{"formula": "B7NP6", "sg": "R3", "xc": "GFN1-xTB (tight binding)", "lowest optical phonon at the zone centre (negative if imaginary) [cm⁻¹]": 274.1}
{"formula": "Sr2PtO4", "sg": "Cmmm", "xc": "DFT-PBEsol", "lowest optical phonon at the zone centre (negative if imaginary) [cm⁻¹]": 84.98}
{"formula": "TiGaSi", "sg": "No. 63", "case": "-1.2% biaxial strain in the (001) plane", "xc": "DFT-PBEsol", "lowest optical phonon at the zone centre (negative if imaginary) [cm⁻¹]": 113.1}
{"formula": "TaNb₄Mo", "sg": "No. 65", "case": "-2% uniaxial strain along [100]", "xc": "DFT (r2SCAN)", "lowest optical phonon at the zone centre (negative if imaginary) [cm⁻¹]": 113.5}
{"formula": "NbRh₂Pt", "sg": "No. 123", "xc": "PET-MAD-S 1.6 (machine-learned potential)", "lowest optical phonon at the zone centre (negative if imaginary) [cm⁻¹]": 114.0}
{"formula": "RuB", "sg": "P-6m2", "case": "+2% biaxial strain in the (10-10) plane, other dimensions held", "xc": "hybrid DFT (HSE06)", "lowest optical phonon at the zone centre (negative if imaginary) [cm⁻¹]": 493.4}
{"formula": "CdI2-type PtO₂", "xc": "rev-vdW-DF2", "lowest optical phonon at the zone centre (negative if imaginary) [cm⁻¹]": 496.4, "mean lattice thermal conductivity at 300 K [W/(m K)]": 253.8, "lattice thermal conductivity across the c axis at 300 K [W/(m K)]": 378.4, "lattice thermal conductivity along the c axis at 300 K [W/(m K)]": 4.615, "mean lattice thermal conductivity at 300 K with a single isotope of each element [W/(m K)]": 270.6}
{"formula": "ZnO", "sg": "No. 87", "xc": "DFT-PBEsol", "lowest optical phonon at the zone centre (negative if imaginary) [cm⁻¹]": 70.30}
{"formula": "MgTiRuIr", "sg": "F-43m", "case": "-1% biaxial strain in the (111) plane", "xc": "DFT-PBEsol", "lowest optical phonon at the zone centre (negative if imaginary) [cm⁻¹]": 162.0}
{"formula": "scheelite LuVO₄", "case": "-1.2% biaxial strain in the (110) plane", "xc": "DFT (r2SCAN)", "lowest optical phonon at the zone centre (negative if imaginary) [cm⁻¹]": 114.4, "mean electronic relative permittivity": 4.898, "long-wavelength refractive index (mean over directions)": 2.213}
{"formula": "As₂Se₃", "sg": "No. 164", "case": "+1.6% biaxial strain in the (0001) plane", "xc": "rev-vdW-DF2", "lowest optical phonon at the zone centre (negative if imaginary) [cm⁻¹]": 54.35}
{"formula": "Ba₂AuCu", "sg": "No. 160", "xc": "DFT (r2SCAN)", "lowest optical phonon at the zone centre (negative if imaginary) [cm⁻¹]": 47.02}